{"formula": "CoTaO4", "sg": "P2/c", "case": "temperature: 300", "xc": "Boltzmann equation in PET-OMat (on a structure that the potential relaxed and DFT didn't)", "MLIP-BTE mean free path Λ_50 at 50% thermal conductivity accumulation at 300 K [nm]": 41.6}
{"formula": "Ba2CaF6", "sg": "I4/mmm", "xc": "r2SCAN", "formation energy per atom [eV atom⁻¹]": -4.15}
{"formula": "ThZnGa", "sg": "P-6m2", "xc": "isotropic Eliashberg theory in PBEsol", "T_c (isotropic Migdal–Eliashberg) [K]": 3.1}
{"formula": "K2Si2O5", "sg": "R32", "xc": "r2SCAN", "magnetic moment per atom [μ_B/atom]": 0.00}
{"formula": "CsAgIBr", "sg": "Cmcm", "xc": "r2SCAN+rVV10", "cell volume per atom [Å3/atom]": 36.4}
{"formula": "KBe4As3", "sg": "P4/mmm", "xc": "r2SCAN", "static relative permittivity": 14.8}
{"formula": "AuTlPb", "sg": "Fmmm", "xc": "r2SCAN", "cell volume per atom [Å3/atom]": 26.1}
{"formula": "Cu4SI2", "sg": "P-3m1", "xc": "r2SCAN+D4", "magnetic moment per atom [μ_B/atom]": 0.00}